Compound & Symmetry & Method & Remark & net magnetization [μ_B/atom] \\
\hline
UCuBi$_2$ & P4/nmm, No. 129 & r²SCAN & not the ground state & 0.7 \\